First-principles data

We ran rVV10 on trigonal SnSeTe (P-3m1, trigonal) and found that its DOS near EF (about ±0.2 eV) is 0.640 states/eV per atom.
When hexagonal Au₂SbTe (P-6m2, hexagonal) (at the lattice parameters of Cu₂SbTe) is calculated with r2SCAN meta-GGA, the DOS near EF (about ±0.2 eV) is 0.326 states/eV per atom, the intraband plasma frequency ωp (isotropic average) is 7.955 eV, the free-carrier plasma energy in the ab plane is 7.660 eV, the Drude plasma energy ħω_p along the c axis is 8.515 eV, the directionally averaged resistivity–mean free path product is 9.831 10⁻¹⁶ Ω m² and the ρλ perpendicular to the c-axis is 10.46 10⁻¹⁶ Ω m².
We ran HSE06 hybrid DFT on Ta6NiPt3 (Amm2) (+1.5% biaxial strain in the (100) plane, other dimensions held) and found that its DOS near EF (about ±0.2 eV) is 0.626 states/eV per atom, its elastic strain energy is 12.00 meV per atom and its direction-averaged in-plane stress σip (positive for tension) is 7.491 GPa.
We ran DFT (PBEsol) on monoclinic Ba₂AuIn₃ (Cm, monoclinic) and found that its DOS near EF (about ±0.2 eV) is 0.721 states/eV per atom.
We ran DFT (PBEsol) on tetragonal HfTaIn₄ (P4/mmm, tetragonal) ((001) biaxial strain, ε = -2%) and found that its DOS near EF (about ±0.2 eV) is 0.408 states/eV per atom, its elastic strain energy is 10.95 meV per atom and its direction-averaged in-plane stress σip (positive for tension) is -4.307 GPa.
We ran DFT-LDA on orthorhombic La₂InTe (Cmcm, orthorhombic) and found that its DOS near EF (about ±0.2 eV) is 0.803 states/eV per atom.
We ran HSEsol on NbMoS3Se (P3m1) (+1.5% uniaxial strain along [11-20]) and found that its DOS near EF (about ±0.2 eV) is 0.390 states/eV per atom.
When AuPd (Pmmn) (on the lattice of AuCu) is calculated with DFT-LDA, the DOS near EF (about ±0.2 eV) is 0.795 states/eV per atom and the Fermi velocity averaged over the Fermi surface is 3.976 10⁵ m/s.
We ran AM05 on tetragonal Co₂PtNi (I4/mmm, tetragonal) ((100) biaxial strain, ε = -1%) and found that its DOS near EF (about ±0.2 eV) is 1.165 states/eV per atom, its Fermi velocity averaged over the Fermi surface is 2.919 10⁵ m/s, its spin polarization near EF is -70.61 % and its largest single-site spin moment (m_max) is 1.765 μB.
When orthorhombic Mn₂Co₃Ga (Cmmm, orthorhombic) is calculated with DFT (PBEsol), the DOS near EF (about ±0.2 eV) is 0.494 states/eV per atom, the spin polarization near EF is 76.94 %, the polycrystalline shear modulus in the Voigt-Reuss-Hill approximation is 106.8 GPa, the Young's modulus E in the Hill approximation is 276.1 GPa, the largest single-site spin moment (m_max) is 2.654 μB and the ν_VRH is 0.293.
We ran BEEF-vdW on tetragonal HfPdCuGe₂ (I-4m2, tetragonal) and found that its DOS near EF (about ±0.2 eV) is 0.287 states/eV per atom.
When Hf2Al (I4/mcm) is calculated with OFR2, the DOS near EF (about ±0.2 eV) is 1.011 states/eV per atom.
When hexagonal HfGe₂ (hafnium digermanide) (P6₂22, hexagonal) is calculated with DFT-LDA, the DOS near EF (about ±0.2 eV) is 0.361 states/eV per atom.
We ran DFT-LDA on rhombohedral GaAlAs₂ (R-3m, rhombohedral) and found that its DOS near EF (about ±0.2 eV) is 0.488 states/eV per atom and its Fermi velocity averaged over the Fermi surface is 7.551 10⁵ m/s.
When Au2In3Sn (R3m) is calculated with HISS, the DOS near EF (about ±0.2 eV) is 0.311 states/eV per atom.
We ran LDA (VWN) on tetragonal Pd₂CuIn (P4/mmm, tetragonal) and found that its DOS near EF (about ±0.2 eV) is 0.223 states/eV per atom and its Fermi velocity averaged over the Fermi surface is 6.312 10⁵ m/s.